[HSE] zinc(II) oxide, substitutional chromium on the zinc site (CrZn), charge +2, spin 1, about C3v symmetry, nucleus: O with 1 Cr at 1.79 Å and 3 Zn at 2.11 Å, 1.79 Å from the atom with the most spin: ¹⁷O isotropic hyperfine coupling constant = 1.06 MHz, A_dip(¹⁷O) (A∥ = A_iso + 2A_dip) = 4.49 MHz, oxygen-17 quadrupole coupling constant (QCC) = -2.40 MHz, η_EFG = 0.00, Voronoi spin population of the atom = 0.024 electrons, PAW-sphere p spin population of the atom = 0.007 electrons
[ωB97M-V//ωB97X-D3(BJ)] gas-phase dissociation GaMe2(NSi2H6)⁺ → GaMe(NSi2H6)⁺ + CH3 (remark: not checked against measurements): energy change on dissociation at 0 K = 0.93 eV